First-principles data

Ta₅N₆ in #193, cadmium replacing nitrogen by r2SCAN => Bader charge of Cd 0.58 e, magnetic moment of Cd 0 μB, relaxation volume 9.4 Å³, shortest Cd-N distance 2.27 Å, shortest Cd-Ta distance 2.73 Å
single Cd atom on S-deficient freestanding monolayer 1T-PtS₂, one S atom removed from the top surface, adsorbed from above by r2SCAN+rVV10 => Bader charge of Cd 0.72 e, Hirshfeld moment of Cd 0.06 μB, net spin moment 2 μB, shortest Cd-Pt distance 2.67 Å
gallium nitride, complex of hydrogen at an interstitial site and cadmium replacing gallium, charge 0, atom: Cd with 4 N at 2.16 to 2.36 Å, part of the defect by r2SCAN => Bader charge of Cd (ground state) 1.02 e
Ti₂CN in #141, vacancy-mediated cadmium diffusion, atomically ordered alloy, impurity substituting for titanium and paired with a vacant titanium site by r2SCAN => Bader charge of Cd (in the lowest state) 0.97 e, magnetic moment of Cd (in the lowest state) 0 μB, relaxation volume (in the lowest state) 5.6 Å³, shortest Cd-C distance (in the lowest state) 2.18 Å, shortest Cd-N distance (in the lowest state) 2.22 Å
TiTaN₂ in #141, Cdᵢ migration, alloy with ordered site occupancies by r2SCAN => Bader charge of Cd (at the transition state) 0.72 e, magnetic moment of Cd (at the transition state) 0 μB, relaxation volume (at the transition state) 29.2 Å³, shortest Cd-N distance (at the transition state) 1.98 Å, shortest Cd-Ti distance (at the transition state) 2.33 Å
gold in #225, vacancy-mediated cadmium diffusion, substitutional on the Au site, paired with V_Au by r2SCAN => Bader charge of Cd (at the transition state) 0.72 e, magnetic moment of Cd (at the transition state) 0 μB, relaxation volume (at the transition state) -1.8 Å³, shortest Cd-Au distance (at the transition state) 2.85 Å